Computed values

When BiSbTe3 (space group R3m, No. 160) is calculated with LDA+SOC (remark: doubtful: it includes the strain energy of another functional's geometry), the formation energy from the elements is -0.14 eV atom⁻¹.